First-principles data

At the r2SCAN+rVV10 level, the aluminum interstitial (Al_i) in h-boron nitride (P63/mmc) (remark: the spin is unsure; a lower state may be missing) shows a number of unpaired spins in charge state +3 of 0.0, a number of unpaired spins in charge state +1 of 0.0, a number of unpaired spins in charge state 0 of 1, a number of unpaired spins in charge state -1 of 0.0 and an Al local moment for q = 0 (PAW sphere) of 0.10 μ_B.
At the r2SCAN level, interstitial Cr in zinc-blende AlP (F-43m) (remark: a lower state may be missing) shows a number of unpaired spins in charge state +2 of 4, a number of unpaired spins in charge state +1 of 5, a Cr local moment for q = +2 (PAW sphere) of 3.10 μ_B and a Cr local moment for q = +1 (PAW sphere) of 3.38 μ_B.
According to r2SCAN, a substitutional manganese impurity at the zinc site (Mn_Zn) in zincite (zinc oxide) has a number of unpaired spins in charge state +3 of 2, a number of unpaired spins in charge state +2 of 3, a number of unpaired spins in charge state +1 of 4, a number of unpaired spins in charge state 0 of 5, a Mn local moment for q = +3 (PAW sphere) of 1.89 μ_B and a Mn local moment for q = +2 (PAW sphere) of 2.84 μ_B.
According to r2SCAN, a substitutional beryllium impurity at the aluminum site (Be_Al) in ordered Ga0.125Al0.875N (Cm) (an ordered alloy, on the 4b site with 4 N neighbours at a mean 1.89 Å) has a number of unpaired spins in charge state 0 of 1 and a number of unpaired spins in charge state -1 of 0.0.
At the r2SCAN level, W on Al's site in InAl7N8 (Cm) (an ordered alloy, on the 4b site with 4 N neighbours at a mean 1.90 Å) (remark: the spin is unsure) shows a number of unpaired spins in charge state +3 of 0.0, a number of unpaired spins in charge state +2 of 1, a number of unpaired spins in charge state +1 of 2, a W local moment for q = +2 (PAW sphere) of 0.77 μ_B and a W local moment for q = +1 (PAW sphere) of 1.56 μ_B.
According to r2SCAN, interstitial Ta in Si2ON2 (Cmc21) (remark: the spin is unsure; a lower state may be missing) has a number of unpaired spins in charge state +4 of 1, a number of unpaired spins in charge state +3 of 2, a number of unpaired spins in charge state 0 of 1, a number of unpaired spins in charge state -1 of 0.0, a number of unpaired spins in charge state -2 of 1 and a number of unpaired spins in charge state -3 of 0.0.
According to r2SCAN, an oxygen substitutional (O_Ge) in diamond-cubic germanium has a number of unpaired spins in charge state 0 of 0.0, a number of unpaired spins in charge state -1 of 1, a number of unpaired spins in charge state -2 of 0.0 and an O local moment for q = -1 (PAW sphere) of 0.04 μ_B.
At the r2SCAN level, B on C's site in 3C-SiC (F-43m) shows a number of unpaired spins in charge state 0 of 1 and a number of unpaired spins in charge state -1 of 0.0.
At the r2SCAN level, the zinc interstitial (Zn_i) in zinc-blende gallium arsenide (F-43m) (remark: the spin is unsure; a lower state may be missing) shows a number of unpaired spins in charge state +2 of 0.0, a number of unpaired spins in charge state +1 of 1, a number of unpaired spins in charge state 0 of 0.0 and a Zn local moment for q = +1 (PAW sphere) of 0.18 μ_B.
At the r2SCAN level, a substitutional iron impurity at the gallium site (Fe_Ga) in CuAu-ordered Ga0.5Al0.5As (P-4m2) (an ordered alloy) shows a number of unpaired spins in charge state 0 of 5, a number of unpaired spins in charge state -1 of 4, a Fe local moment for q = 0 (PAW sphere) of 3.59 μ_B and a Fe local moment for q = -1 (PAW sphere) of 3.29 μ_B.
According to r2SCAN, the molybdenum interstitial (Mo_i) in alpha-quartz germanium dioxide (remark: the spin is unsure; a lower state may be missing) has a number of unpaired spins in charge state 0 of 2, a number of unpaired spins in charge state -1 of 1, a number of unpaired spins in charge state -2 of 2, a Mo local moment for q = +5 (PAW sphere) of 0.81 μ_B, a Mo local moment for q = +4 (PAW sphere) of 1.68 μ_B and a Mo local moment for q = +3 (PAW sphere) of 0.81 μ_B.
At the r2SCAN+rVV10 level, the silicon interstitial (Si_i) in As2Se3 (arsenic triselenide) (C2/m) (remark: the spin is unsure; a lower state may be missing) shows a number of unpaired spins in charge state +4 of 0.0, a number of unpaired spins in charge state +2 of 0.0, a number of unpaired spins in charge state +1 of 1, a number of unpaired spins in charge state 0 of 0.0 and a Si local moment for q = +1 (PAW sphere) of 0.00 μ_B.
At the r2SCAN+rVV10 level, the ruthenium interstitial (Ru_i) in cubic gallium antimonide (remark: the spin is unsure; a lower state may be missing; the guest may have taken a host atom's site) shows a number of unpaired spins in charge state +1 of 1 and a Ru local moment for q = +1 (PAW sphere) of 0.59 μ_B.
At the r2SCAN+rVV10 level, interstitial Ni in zinc-blende InP (F-43m) (remark: a lower state may be missing) shows a number of unpaired spins in charge state +1 of 1, a number of unpaired spins in charge state 0 of 0.0 and a Ni local moment for q = +1 (PAW sphere) of 0.59 μ_B.
At the r2SCAN level, a substitutional tungsten impurity at the zirconium site (W_Zr) in ordered PbZr0.5Ti0.5O3 (R3m) (remark: the spin is unsure) shows a number of unpaired spins in charge state +2 of 0.0, a number of unpaired spins in charge state +1 of 1 and a W local moment for q = +1 (PAW sphere) of 0.66 μ_B.
According to r2SCAN+rVV10, the carbon interstitial (C_i) in ordered GeSe0.75S0.25 (P-1) (an ordered alloy) (remark: the spin is unsure; a lower state may be missing) has a number of unpaired spins in charge state +2 of 0.0, a number of unpaired spins in charge state +1 of 1, a number of unpaired spins in charge state 0 of 0.0, a number of unpaired spins in charge state -1 of 1, a number of unpaired spins in charge state -2 of 0.0 and a C local moment for q = +1 (PAW sphere) of 0.15 μ_B.
At the r2SCAN level, a substitutional calcium impurity at the aluminum site (Ca_Al) in α-alumina (R-3c) shows a number of unpaired spins in charge state 0 of 1 and a number of unpaired spins in charge state -1 of 0.0.
According to r2SCAN, the arsenic interstitial (As_i) in quartz (silica) (P3221) (remark: the spin is unsure; a lower state may be missing) has a number of unpaired spins in charge state +3 of 0.0, a number of unpaired spins in charge state +2 of 1, a number of unpaired spins in charge state 0 of 1, a number of unpaired spins in charge state -1 of 0.0, a number of unpaired spins in charge state -2 of 1 and a number of unpaired spins in charge state -3 of 0.0.
At the r2SCAN level, a substitutional boron impurity at the hafnium site (B_Hf) in o-hafnium oxide (Pca21) shows a number of unpaired spins in charge state +3 of 0.0, a number of unpaired spins in charge state +2 of 1, a number of unpaired spins in charge state +1 of 0.0, a number of unpaired spins in charge state 0 of 1, a number of unpaired spins in charge state -1 of 0.0 and a B local moment for q = +2 (PAW sphere) of -0.01 μ_B.
At the r2SCAN+rVV10 level, a substitutional rhenium impurity at the indium site (Re_In) in cubic indium arsenide (F-43m) (remark: the spin is unsure) shows a number of unpaired spins in charge state +2 of 2, a number of unpaired spins in charge state +1 of 1, a number of unpaired spins in charge state 0 of 0.0, a Re local moment for q = +2 (PAW sphere) of 1.34 μ_B and a Re local moment for q = +1 (PAW sphere) of 0.69 μ_B.
According to r2SCAN, a substitutional yttrium impurity at the magnesium site (Y_Mg) in rock-salt magnesium oxide has a number of unpaired spins in charge state +1 of 0.0 and a number of unpaired spins in charge state 0 of 1.
According to r2SCAN+rVV10, the silicon interstitial (Si_i) in cubic aluminum antimonide (remark: the spin is unsure; a lower state may be missing) has a number of unpaired spins in charge state +2 of 0.0, a number of unpaired spins in charge state +1 of 1, a number of unpaired spins in charge state 0 of 0.0, a number of unpaired spins in charge state -2 of 0.0 and a Si local moment for q = +1 (PAW sphere) of 0.15 μ_B.
At the r2SCAN level, the iron interstitial (Fe_i) in B20 ruthenium monosilicide (remark: a lower state may be missing) shows a number of unpaired spins in charge state +2 of 0.0, a number of unpaired spins in charge state +1 of 1, a number of unpaired spins in charge state -1 of 1, a number of unpaired spins in charge state -2 of 0.0, a Fe local moment for q = +1 (PAW sphere) of 0.83 μ_B and a Fe local moment for q = -1 (PAW sphere) of 1.27 μ_B.
At the r2SCAN level, a substitutional silver impurity at the scandium site (Ag_Sc) in ordered Sc0.125Al0.875N (Cm) (an ordered alloy) (remark: the spin is unsure) shows a number of unpaired spins in charge state +2 of 2, a number of unpaired spins in charge state +1 of 3, a number of unpaired spins in charge state 0 of 2, a number of unpaired spins in charge state -1 of 1, a number of unpaired spins in charge state -2 of 0.0 and an Ag local moment for q = +2 (PAW sphere) of 0.36 μ_B.